Simulation summary

AuPbBi (F-43m)
functional: MACE-MPA-0 (machine-learned potential)
V/N: 29.6 Å³/atom